DFT results

At the r2SCAN+rVV10 level, F6SiSn (R-3) shows a compression modulus of 31 GPa.
According to r2SCAN+rVV10, Se4Te4Y5 (C2/m) has a formation energy of -1.78 eV atom⁻¹.